1. GaZnAsS (space group R3m), Sn_{Ga}, 1 in 13: LDA theoretical widest gap near the Fermi level 0.645 eV, theoretical gap between filled and empty levels 0.000 eV
2. Nb2GeO6 (space group Cc), vanadium atom occupying a niobium lattice site (site 2 of 2), 1 in 8: r2SCANh theoretical widest gap near the Fermi level 2.209 eV, theoretical gap between filled and empty levels 2.209 eV